PET-OMat-S (machine-learned potential) gives Sr2YScPd4Zn4 (No. 12) (remark: without LO-TO splitting) a highest zone-center phonon frequency of 199 cm-1.
HSE06 gives Zr3Ti3CN2 (No. 157) (remark: doubtful: it includes the strain energy of another functional's geometry) a formation energy of -1.1 eV/atom.